formula & space group & functional & VBM-referenced center of mass of the occupied Se 4p partial DOS [eV] \\
\hline
Cs$_2$SrUSe$_4$ & P2/m, #10 & r2SCAN+rVV10 & -2.19 \\